Au at the Σ17 (410) symmetric tilt grain boundary ([001] tilt axis) in fcc Cu (most stable site, one solute atom per 0.79 nm²) was studied in r2SCAN, where its r_min(Au–Cu) measured from the solute equals 2.64 Å, its Q_Bader(Au solute) equals -0.44 e and its volume of the Voronoi polyhedron around the Au solute equals 15.1 Å^3.